DFT results

Compound & Space group & Case & Method & Remark & Result \\
\hline
NbReCo$_{2}$P$_{2}$ & Pmn2$_{1}$, orthorhombic & - & LDA & doubtful: the average over energy may be far from the value at the Fermi level itself, and can even change the other way & density of states within about 0.4 eV of the Fermi energy 0.706 states/eV per atom \\
BaFe2S3 & Cmcm & +0.75% uniaxial strain along [100] & PBE & doubtful & density of states within about 0.4 eV of the Fermi energy 0.664 states/eV per atom; energy relative to the unstrained structure 0.194 meV atom⁻¹; applied uniaxial stress (σ > 0 for tension) 0.529 GPa \\
ordered W$_{0.25}$Mo$_{0.75}$Si$_{2}$ & C2/m, monoclinic & ε$_{biax}$ = +1.6% in the (001) plane & LDA & - & density of states within about 0.4 eV of the Fermi energy 0.140 states/eV per atom \\
NaYIr$_{5}$Ag$_{5}$ & Cmm2, orthorhombic & - & PBEsol & - & density of states within about 0.4 eV of the Fermi energy 0.639 states/eV per atom \\
ZrMn6Sn6 & P6/mmm & - & optB88-vdW & doubtful: the average over energy may be far from the value at the Fermi level itself, and can even change the other way & density of states within about 0.4 eV of the Fermi energy 0.580 states/eV per atom; spin polarization ratio near the Fermi energy 0.35 % \\
Ti6Ni7Ga16 & Fm-3m & - & PBEsol & - & density of states within about 0.4 eV of the Fermi energy 0.435 states/eV per atom \\
PdS$_{2}$ & Pbca, orthorhombic & uniaxially strained by -2% along [001] & PBE+D3(BJ) & - & density of states within about 0.4 eV of the Fermi energy 0.236 states/eV per atom \\
FeGeSi & Fmmm, orthorhombic & ε$_{biax}$ = +3% in the (001) plane & LDA & - & density of states within about 0.4 eV of the Fermi energy 0.483 states/eV per atom; highest spin moment of any atom 1.312 Bohr magnetons \\
CoFe$_{3}$ & C2/m, monoclinic & - & PBE & - & density of states within about 0.4 eV of the Fermi energy 1.589 states/eV per atom; highest spin moment of any atom 1.607 Bohr magnetons \\
Sb$_{10}$Te$_{3}$ & R-3m, rhombohedral & ε$_{biax}$ = +3% in the (0001) plane, all other strains zero & LAK & - & density of states within about 0.4 eV of the Fermi energy 0.167 states/eV per atom \\
Hg-1223 (HgBa$_{2}$Ca$_{2}$Cu$_{3}$O$_{8}$) & - & ε$_{biax}$ = +0.75% in the (100) plane & PBEsol & - & density of states within about 0.4 eV of the Fermi energy 0.149 states/eV per atom; energy relative to the unstrained structure 0.700 meV atom⁻¹; average in-plane stress (σ$_{xx}$ + σ$_{yy}$)/2 (tensile > 0) 1.214 GPa \\
Ba2CuB6O12 & #148 & - & rev-vdW-DF2 & doubtful & density of states within about 0.4 eV of the Fermi energy 0.135 states/eV per atom; spin polarization ratio near the Fermi energy -94.37 % \\
LiZn2O3 & C2/c & -1.6% uniaxial strain along [010] & r2SCAN+D3(BJ) & doubtful & density of states within about 0.4 eV of the Fermi energy 0.544 states/eV per atom \\
GeSi8C3 & Cm & -1% uniaxial strain along [001] & GFN1-xTB (tight binding) & - & density of states within about 0.4 eV of the Fermi energy 0.163 states/eV per atom; energy relative to the unstrained structure 0.829 meV atom⁻¹; applied uniaxial stress (σ > 0 for tension) -1.466 GPa \\
CuGaS$_{2}$ & Pmn2$_{1}$, orthorhombic & - & LDA & - & density of states within about 0.4 eV of the Fermi energy 0.321 states/eV per atom; highest zone-center phonon frequency of the computed cell 304.4 cm-1 \\
LaMn$_{3}$Si$_{2}$ & P6/mmm, hexagonal & without spin polarization & WC & - & density of states within about 0.4 eV of the Fermi energy 1.568 states/eV per atom \\
NaMn$_{3}$Fe$_{2}$O$_{8}$ & R3m, rhombohedral & under 3 GPa pressure & PBE & - & density of states within about 0.4 eV of the Fermi energy 0.530 states/eV per atom; spin polarization ratio near the Fermi energy -93.97 %; highest spin moment of any atom 3.522 Bohr magnetons \\
TaNbCN & P-6, hexagonal & - & SCAN & - & density of states within about 0.4 eV of the Fermi energy 0.366 states/eV per atom \\
Fe$_{7}$Si$_{4}$ & P-6m2, hexagonal & in the unit cell of Fe$_{7}$Ge$_{4}$ & LDA & - & density of states within about 0.4 eV of the Fermi energy 1.055 states/eV per atom; spin polarization ratio near the Fermi energy -31.98 %; highest spin moment of any atom 2.211 Bohr magnetons \\
Nb$_{5}$MoN$_{6}$ & P-6m2, hexagonal & ε$_{biax}$ = -1.6% in the (0001) plane & PBEsol & - & density of states within about 0.4 eV of the Fermi energy 0.202 states/eV per atom; energy relative to the unstrained structure 13.23 meV atom⁻¹; average in-plane stress (σ$_{xx}$ + σ$_{yy}$)/2 (tensile > 0) -12.36 GPa \\
Sr$_{2}$TiRuO$_{6}$ & P4/mbm, tetragonal & ε$_{biax}$ = -1% in the (001) plane & PBE & - & density of states within about 0.4 eV of the Fermi energy 0.295 states/eV per atom; spin polarization ratio near the Fermi energy -7.73 %; highest spin moment of any atom 0.890 Bohr magnetons; energy relative to the unstrained structure 2.820 meV atom⁻¹; average in-plane stress (σ$_{xx}$ + σ$_{yy}$)/2 (tensile > 0) -2.741 GPa \\
Zr4Nb2CN5 & Pm & -2% biaxial strain in the (100) plane & PBE & - & density of states within about 0.4 eV of the Fermi energy 0.326 states/eV per atom \\
SbB$_{5}$P$_{6}$ & Amm2, orthorhombic & in the unit cell of AlB$_{5}$P$_{6}$ & GFN1-xTB (tight binding) & - & density of states within about 0.4 eV of the Fermi energy 0.308 states/eV per atom \\
TaW3S2Se6 & Pm & - & r2SCAN+rVV10 & - & density of states within about 0.4 eV of the Fermi energy 0.235 states/eV per atom \\